DFT results

| formula | space group | functional | density of states within about 0.2 eV of the Fermi level [states/eV per atom] | mean Fermi velocity [10⁵ m/s] |
|---|---|---|---|---|
| cubic Ni2InSn | #225 | rSCAN | 0.309 | 8.556 |